Computed values

Within DFT (PBE), CrB2 [P-6m2] is found to have an energy of formation of -0.37 eV per atom. Experimentally, CrB2 (hexagonal, P6/mmm) has a formation enthalpy of -30 kcal/mol. Within r²SCAN+U, CrTiOsO6 [P42nm] is found to have a volume of 10.5 Å³ per atom. CsRuO4 [I4_1/a] was studied in DFT (PBE), where its largest atomic moment equals 0.36 μB, its magnetisation equals 0.09 T, its size of the spin polarisation at Fermi level equals 100 % and its lead of parallel spins over the best other order equals 5 meV per magnetic atom. Within DFT (r2SCAN), Cr2MnB3 [Cmcm] (remark: the magnetic order is undecided) is found to have a net moment of 0.07 μB per atom.